Task: estimate the HISS result for an ultrathin sheet of BiAsSe₃ in R3m (3L) (remark: doubtful).
Answer: ionization energy 5.98 eV

Task: estimate the DFT (PBEsol) result for the niobium(III) oxide (0001) surface in R3̄ (t_film = 9.6 Å).
Answer: ionization energy 4.88 eV

Task: estimate the DFT (PBEsol) result for the CdHfF₆ (0 0 1) surface in Fm3̄m (t_film = 12.6 Å).
Answer: ionization energy 9.58 eV

Task: estimate the HSE06 hybrid DFT result for an ultrathin sheet of molybdenum ditelluride.
Answer: ionization energy 5.27 eV

Q: What does optB88-vdW give for the (100) surface of K2CdCl4 in C2/m (11.5 Å film)?
A: The ionization energy is 6.40 eV.

Task: estimate the r2SCAN meta-GGA result for the (010) surface of HgZn2SSe2 in Cm (8.0 Å film).
Answer: ionization energy 5.92 eV

Q: What does r2SCAN meta-GGA give for a (001) slab of NiGaO₃ (~9 Å slab cut parallel to the {0001} planes of the hexagonal parent structure)?
A: The ionization energy is 5.80 eV.

Task: estimate the HSE06 hybrid DFT result for the (11-20) surface of RbScHgBr6 in P312 (7.1 Å film).
Answer: ionization energy 7.87 eV

Task: estimate the N12 result for an ultrathin sheet of AlB₂N₃ in P6₃/mcm (1L).
Answer: ionization energy 5.20 eV

Q: What does r²SCAN+rVV10 give for an ultrathin sheet of tin(II) bromide in P3̄m1 (1L)?
A: The ionization energy is 6.66 eV.

Task: estimate the HISS result for a sheet of CoSb2O3Br2 (remark: not the ground state).
Answer: ionization energy 7.41 eV

Task: estimate the HSE06 hybrid DFT result for the RbTiSe₂ (0 0 1) surface in C2/c (t_film = 11.0 Å).
Answer: ionization energy 4.80 eV

Q: What does r2SCAN meta-GGA give for the zirconium titanate (0 0 1) surface in P2₁ (t_film = 15.3 Å)?
A: The ionization energy is 4.07 eV.

Q: What does DFT (PBEsol) give for the (100) surface of GaTaO4 in I41md (9.8 Å film)?
A: The ionization energy is 7.42 eV.

Q: What does HSE06 hybrid DFT give for a sheet of PdN2O6 in P21/c (2 layers)?
A: The ionization energy is 8.30 eV.

Task: estimate the vdW-DF3-opt2 result for the Cd₂SeTe (1 0 0) surface in P4/nmm (t_film = 4.2 Å).
Answer: ionization energy 4.99 eV